trigonal Ga<sub>6</sub>Al<sub>2</sub>Se<sub>5</sub>S<sub>3</sub> [P3m1], pressurized to 1 GPa by GW (G0W0@r2SCAN) -> calculated band gap 1.90 eV
monoclinic Ge<sub>3</sub>Si<sub>4</sub>C<sub>3</sub> [Cm], pressurized to 8 GPa by PET-OMAD-S (machine-learned potential) -> volume 13.4 Å³/atom
NbW2Mo8 [C2/m], -1.6% biaxial strain in the (010) plane by r²SCAN -> lattice constant a 9.850 Å, lattice constant b 3.200 Å, lattice constant c 11.24 Å, density 11.94 g/cm³, mean distance to the nearest neighbour 2.708 Å, shortest distance from Nb to its first shell of neighbours 2.737 Å
tetragonal magnesium cadmium sulfide (MgCdS<sub>2</sub>) [P4/mmm] by BLYP -> volume 20.5 Å³/atom